DFT results

1. BeAl2SnAs4 (beryllium aluminum tin arsenide) (space group Pmn2_1, #31): DFT-HSE06 theoretical E_gap 1.29 eV
2. Tl2WOS3 (space group Pnma), (001) surface, against: water: HSE06, as a correction to r2SCAN+rVV10 HSE06 ionisation potential (IP) 5.87 eV, HSE06 electron affinity 2.73 eV
3. intermetallic LaInPb6 (space group Fm-3m, #225): DFT-r2SCAN net magnetic moment μ 0.00 μB/atom
4. LiGdAg2Ir2(SO4)6 (space group Cc): DFT-r2SCAN (remark: the magnetic order is undecided) maximum on-site magnetic moment 6.88 μB, μ_0M_s 0.18 T, ferromagnetic stabilization energy relative to the lowest competing magnetic order 0.0 meV per magnetic atom
5. intermetallic CePd4Al8 (space group I4/mmm, #139): DFT-r2SCAN (remark: the magnetic order is undecided) net magnetic moment μ 0.00 μB/atom
6. PdCd7P16 (space group P1): r2SCANh heat of formation -0.18 eV atom⁻¹
7. Zr3Ta6PbSnC7 (space group P3m1, #156): DFT-r2SCAN area-weighted mean surface energy from the Wulff construction 0.73 J m-2, area fraction of the dominant facet family in the Wulff shape 77 %, equilibrium crystal shape (ECS) flatness 6.58, particle elongation (Gibbs–Wulff construction) 1, Wadell sphericity of the Wulff polyhedron 0.53, 5 nm particle formation energy -0.555 eV atom⁻¹
8. CaZr(SO4)F4 (space group I-4): r2SCAN+U, scaled to measurement (remark: relaxed in a mixed state, so perhaps too high) photoluminescence (PL) emission energy of divalent manganese from r2SCAN with a Hubbard U correction 2.71 eV
9. Ba2MgTe3 (space group Pnma): the study of doping limits (r2SCAN, against HSE06's band edges) n-type doping limit below the conduction band minimum -0.25 eV
10. Sb2TeSe2 (space group Pnma): r2SCAN+rVV10 shear modulus of elasticity 14 GPa, Young's modulus 36 GPa
11. CoCuBe2 (space group P4/mmm), (111) surface: DFT-r2SCAN WF 5.04 eV
12. Mg13Mn17O48 (magnesium manganese oxide) (space group P-1, #2): r2SCAN+U energy relative to the most stable decomposition products 38 meV atom⁻¹
13. beta-BaZn2P2, (102) facet: DFT-r2SCAN surface energy γ 0.60 J m-2
14. rock-salt RbF (space group Fm-3m, #225): evGW0 from r2SCAN minimum direct band gap (evGW0) 10.52 eV [experiment: band gap = 10.3 eV (rock salt, mostly low-temperature values)]
15. intermetallic PtZn3 (space group Pm-3m, #221), (110) facet: DFT-r2SCAN surface energy γ 1.15 J m-2
16. Cr4SeS3 (space group I4/mmm): r2SCAN+rVV10 heat of formation -0.83 eV atom⁻¹